Computed values

Hf₄Mn₃Rh [P2/m, no. 10] by r2SCAN meta-GGA => log moment slope with log volume 1.48, hydrostatic bulk modulus 104 GPa
Ta₅AlGe₂ [I4/mcm, no. 140] by r2SCAN meta-GGA => states at the Fermi level per eV per atom of its element (Ta 5d) 0.25, states at the Fermi level per eV per atom of its element (Al 3p) 0.029, states at the Fermi level per eV per atom of its element (Ge 4s) 0.002, states at the Fermi level per eV per atom of its element (Ge 4p) 0.045
ScFe2CP [Cmcm] by r2SCAN meta-GGA => formation energy -0.60 eV per atom
AgNiPuO₆ [P-31c, no. 163] by r2SCAN+U => sizes of spin moments (with spin-orbit coupling, Ag) 0.55 μB, sizes of spin moments (with spin-orbit coupling, Ni) 1.45 μB, sizes of spin moments (with spin-orbit coupling, Pu) 1.17 μB, net spin moment (with spin-orbit coupling) 0.86 μB per formula unit
NiRhO4 [I41md] by r2SCAN+U => unscreened plasma energy of free electrons 1.76 eV, least unscreened plasma energy over polarisations 1.47 eV, lowest plasmon 8.85 eV, plasmonic quality −ε1/ε2 at 633 nm 0.09, sunlight absorbed by an opaque piece 52 %, daylight through a 10 nm film 51 %
RhCu [R-3m, no. 166] by r2SCAN meta-GGA => computed band gap 0.00 eV
CaLaAsSe [R3m] by r2SCAN+rVV10 => distance to the next valence band 0.00 eV
LaMgAg4 [F-43m] by r2SCAN meta-GGA => nearest neighbours (Ag–Ag) 2.80 Å, nearest neighbours (La–Ag) 3.31 Å, nearest neighbours (Mg–Ag) 3.31 Å
La₂CoP [Amm2, no. 38] by r2SCAN meta-GGA => site moments (Co) 1.48 μB
Bi₂Se [P-3m1, no. 164] by r2SCAN+rVV10 => resistivity times mean free path along worst axis 45.7 ×10⁻¹⁶ Ω m²
BaPdV₂O₈ [P-3, no. 147] by r2SCAN meta-GGA => elastic constant (C11) 78.9 GPa, elastic constant (C12) 12.7 GPa, elastic constant (C13) 33.5 GPa, elastic constant (C33) 83.1 GPa, elastic constant (C44) 44.7 GPa, elastic constant (C14) 6.8 GPa
C₁₂H₁₅FN₂O₄ [C2, no. 5] by HSE06 hybrid DFT => computed least direct gap 4.42 eV, computed band gap with spin-orbit coupling 4.42 eV